DFT results

* Cs2AgCmBr6 (Fm-3m): r2SCAN+rVV10 zz component of the Cs electric-field-gradient tensor in its principal axis system 0.00 ×10²¹ V/m², zz component of the Ag electric-field-gradient tensor in its principal axis system 0.00 ×10²¹ V/m², V_zz at the Cm site 0.00 ×10²¹ V/m², zz component of the Br electric-field-gradient tensor in its principal axis system 12.0 ×10²¹ V/m², EFG asymmetry (Br) 0.00, unsigned quadrupole coupling constant (QCC) of Br 89.9 MHz
* MgPt2Ga (I4/mmm): r2SCAN zz component of the Mg electric-field-gradient tensor in its principal axis system -0.90 ×10²¹ V/m², EFG asymmetry (Mg) 0.00, unsigned quadrupole coupling constant (QCC) of Mg 4.35 MHz, highest ν_NQR(Mg) 1.31 MHz, zz component of the Ga electric-field-gradient tensor in its principal axis system -1.39 ×10²¹ V/m², EFG asymmetry (Ga) 0.00
* LiMn2(P2O7)2 (P1): r2SCAN+U zz component of the Li electric-field-gradient tensor in its principal axis system -0.22 ×10²¹ V/m², EFG asymmetry (Li) 0.93, unsigned quadrupole coupling constant (QCC) of Li 0.212 MHz, highest ν_NQR(Li) 0.120 MHz
* C3H8Cl4N2O2W (P2_1/c): r2SCAN+rVV10 zz component of the W electric-field-gradient tensor in its principal axis system -37.7 ×10²¹ V/m², EFG asymmetry (W) 0.15
* C10H12O4N2 (P-1): r2SCAN+rVV10 zz component of the N electric-field-gradient tensor in its principal axis system -7.41 ×10²¹ V/m², EFG asymmetry (N) 0.38, unsigned quadrupole coupling constant (QCC) of N 3.66 MHz, highest ν_NQR(N) 3.09 MHz
* Ca2PdAu6 (P-3m1): r2SCAN zz component of the Ca electric-field-gradient tensor in its principal axis system 0.72 ×10²¹ V/m², EFG asymmetry (Ca) 0.00, unsigned quadrupole coupling constant (QCC) of Ca 0.715 MHz, highest ν_NQR(Ca) 0.153 MHz, zz component of the Pd electric-field-gradient tensor in its principal axis system -7.63 ×10²¹ V/m², EFG asymmetry (Pd) 0.00
* Mg2MnAl3 (Cmcm): r2SCAN zz component of the Mg electric-field-gradient tensor in its principal axis system 0.20 ×10²¹ V/m², EFG asymmetry (Mg) 0.48, unsigned quadrupole coupling constant (QCC) of Mg 0.950 MHz, highest ν_NQR(Mg) 0.274 MHz, zz component of the Mn electric-field-gradient tensor in its principal axis system -2.92 ×10²¹ V/m², EFG asymmetry (Mn) 0.14
* K2AcUSe4 (P2/m): r2SCAN+rVV10 zz component of the Ac electric-field-gradient tensor in its principal axis system 10.8 ×10²¹ V/m², EFG asymmetry (Ac) 0.50
* Cs2CuRuCl6 (P-3m1): r2SCAN+rVV10 zz component of the Cl electric-field-gradient tensor in its principal axis system 13.5 ×10²¹ V/m², EFG asymmetry (Cl) 0.63, unsigned quadrupole coupling constant (QCC) of Cl 26.6 MHz, highest ν_NQR(Cl) 14.1 MHz
* Re2Te3S (P-1): r2SCAN+rVV10 zz component of the S electric-field-gradient tensor in its principal axis system -6.12 ×10²¹ V/m², EFG asymmetry (S) 0.05, unsigned quadrupole coupling constant (QCC) of S 10.3 MHz, highest ν_NQR(S) 5.14 MHz
* La2Cu3ZnGe4 (P-4m2): r2SCAN zz component of the La electric-field-gradient tensor in its principal axis system 5.25 ×10²¹ V/m², EFG asymmetry (La) 0.35, unsigned quadrupole coupling constant (QCC) of La 26.1 MHz, highest ν_NQR(La) 5.53 MHz, zz component of the Zn electric-field-gradient tensor in its principal axis system -2.08 ×10²¹ V/m², EFG asymmetry (Zn) 0.00
* BiZnO2F (P4mm): r2SCAN zz component of the F electric-field-gradient tensor in its principal axis system 4.71 ×10²¹ V/m², EFG asymmetry (F) 0.00
* BiSnF5 (Cm): r2SCAN zz component of the Bi electric-field-gradient tensor in its principal axis system -11.9 ×10²¹ V/m², EFG asymmetry (Bi) 0.26, unsigned quadrupole coupling constant (QCC) of Bi 121 MHz, highest ν_NQR(Bi) 20.1 MHz, zz component of the Sn electric-field-gradient tensor in its principal axis system -9.99 ×10²¹ V/m², EFG asymmetry (Sn) 0.15
* UCo3B2 (P6/mmm): r2SCAN zz component of the Co electric-field-gradient tensor in its principal axis system -2.56 ×10²¹ V/m², EFG asymmetry (Co) 0.87, unsigned quadrupole coupling constant (QCC) of Co 26.0 MHz, highest ν_NQR(Co) 5.12 MHz, zz component of the B electric-field-gradient tensor in its principal axis system -0.42 ×10²¹ V/m², EFG asymmetry (B) 0.00
* C9H9Br2CuN2 (C2/m): r2SCAN+rVV10 zz component of the Cu electric-field-gradient tensor in its principal axis system 1.35 ×10²¹ V/m², EFG asymmetry (Cu) 0.79, unsigned quadrupole coupling constant (QCC) of Cu 7.17 MHz, highest ν_NQR(Cu) 3.95 MHz
* Sc3PtZn (Cmcm): r2SCAN zz component of the Zn electric-field-gradient tensor in its principal axis system -2.27 ×10²¹ V/m², EFG asymmetry (Zn) 0.04, unsigned quadrupole coupling constant (QCC) of Zn 6.69 MHz, highest ν_NQR(Zn) 2.01 MHz
* Y2MgIn (P4/mmm): r2SCAN zz component of the Y electric-field-gradient tensor in its principal axis system -0.84 ×10²¹ V/m², EFG asymmetry (Y) 0.54, zz component of the Mg electric-field-gradient tensor in its principal axis system -0.49 ×10²¹ V/m², EFG asymmetry (Mg) 0.00, unsigned quadrupole coupling constant (QCC) of Mg 2.36 MHz, highest ν_NQR(Mg) 0.707 MHz
* KNaSmNbO5 (P4/nmm): r2SCAN zz component of the K electric-field-gradient tensor in its principal axis system 2.04 ×10²¹ V/m², EFG asymmetry (K) 0.00, unsigned quadrupole coupling constant (QCC) of K 2.98 MHz, highest ν_NQR(K) 1.49 MHz, zz component of the Na electric-field-gradient tensor in its principal axis system 0.74 ×10²¹ V/m², EFG asymmetry (Na) 0.00
* YCo2Sb2 (P4/nmm): r2SCAN zz component of the Y electric-field-gradient tensor in its principal axis system 0.52 ×10²¹ V/m², EFG asymmetry (Y) 0.00
* Ba2PuO5 (C2/c): r2SCAN+U zz component of the Ba electric-field-gradient tensor in its principal axis system 10.9 ×10²¹ V/m², EFG asymmetry (Ba) 0.47, unsigned quadrupole coupling constant (QCC) of Ba 61.9 MHz, highest ν_NQR(Ba) 32.1 MHz
* VFe3Ni4 (I4/mmm): r2SCAN zz component of the V electric-field-gradient tensor in its principal axis system 0.88 ×10²¹ V/m², EFG asymmetry (V) 0.00, unsigned quadrupole coupling constant (QCC) of V 1.11 MHz, highest ν_NQR(V) 0.238 MHz, zz component of the Ni electric-field-gradient tensor in its principal axis system 1.24 ×10²¹ V/m², EFG asymmetry (Ni) 0.04
* Y2NiGeO6 (P21/c): r2SCAN+U zz component of the Ge electric-field-gradient tensor in its principal axis system 1.87 ×10²¹ V/m², EFG asymmetry (Ge) 0.52, unsigned quadrupole coupling constant (QCC) of Ge 8.85 MHz, highest ν_NQR(Ge) 1.44 MHz
* CsYMo2O8 (P2/c): r2SCAN zz component of the Mo electric-field-gradient tensor in its principal axis system -8.02 ×10²¹ V/m², EFG asymmetry (Mo) 0.41, unsigned quadrupole coupling constant (QCC) of Mo 4.27 MHz, highest ν_NQR(Mo) 1.24 MHz
* Ni8Pt6Zn (P-1): r2SCAN zz component of the Zn electric-field-gradient tensor in its principal axis system 3.00 ×10²¹ V/m², EFG asymmetry (Zn) 0.13, unsigned quadrupole coupling constant (QCC) of Zn 8.84 MHz, highest ν_NQR(Zn) 2.64 MHz
* YNbO2(SeO3)2 (Cmce): r2SCAN zz component of the Y electric-field-gradient tensor in its principal axis system 4.00 ×10²¹ V/m², EFG asymmetry (Y) 0.06, zz component of the Nb electric-field-gradient tensor in its principal axis system 14.7 ×10²¹ V/m², EFG asymmetry (Nb) 0.33, unsigned quadrupole coupling constant (QCC) of Nb 114 MHz, highest ν_NQR(Nb) 18.8 MHz
* BaZnGaF7 (P2_1/c): r2SCAN zz component of the Ba electric-field-gradient tensor in its principal axis system 6.68 ×10²¹ V/m², EFG asymmetry (Ba) 0.65, unsigned quadrupole coupling constant (QCC) of Ba 38.1 MHz, highest ν_NQR(Ba) 20.4 MHz, zz component of the Zn electric-field-gradient tensor in its principal axis system 1.86 ×10²¹ V/m², EFG asymmetry (Zn) 0.81
* AgMnOTe (P4/nmm): r2SCAN zz component of the O electric-field-gradient tensor in its principal axis system -5.66 ×10²¹ V/m², EFG asymmetry (O) 0.00, unsigned quadrupole coupling constant (QCC) of O 3.50 MHz, highest ν_NQR(O) 1.05 MHz, zz component of the Te electric-field-gradient tensor in its principal axis system -24.8 ×10²¹ V/m², EFG asymmetry (Te) 0.00
* Mn2Co4Ga2C (I4/mmm): r2SCAN zz component of the C electric-field-gradient tensor in its principal axis system -1.75 ×10²¹ V/m², EFG asymmetry (C) 0.00
* SrPt3In3 (Pmmn): r2SCAN zz component of the Sr electric-field-gradient tensor in its principal axis system 1.05 ×10²¹ V/m², EFG asymmetry (Sr) 0.21, unsigned quadrupole coupling constant (QCC) of Sr 7.76 MHz, highest ν_NQR(Sr) 1.29 MHz
* Zr4TiAl3 (Pmma): r2SCAN zz component of the Ti electric-field-gradient tensor in its principal axis system -0.52 ×10²¹ V/m², EFG asymmetry (Ti) 0.36, unsigned quadrupole coupling constant (QCC) of Ti 3.09 MHz, highest ν_NQR(Ti) 0.653 MHz
* BaSrMgSbAs (Cmc2_1): r2SCAN+rVV10 zz component of the Sb electric-field-gradient tensor in its principal axis system -8.24 ×10²¹ V/m², EFG asymmetry (Sb) 0.06, unsigned quadrupole coupling constant (QCC) of Sb 108 MHz, highest ν_NQR(Sb) 32.5 MHz, zz component of the As electric-field-gradient tensor in its principal axis system 8.38 ×10²¹ V/m², EFG asymmetry (As) 0.56
* Zr4NiIr (I422): r2SCAN zz component of the Zr electric-field-gradient tensor in its principal axis system -8.80 ×10²¹ V/m², EFG asymmetry (Zr) 0.99, unsigned quadrupole coupling constant (QCC) of Zr 37.4 MHz, highest ν_NQR(Zr) 9.93 MHz, zz component of the Ni electric-field-gradient tensor in its principal axis system -1.18 ×10²¹ V/m², EFG asymmetry (Ni) 0.00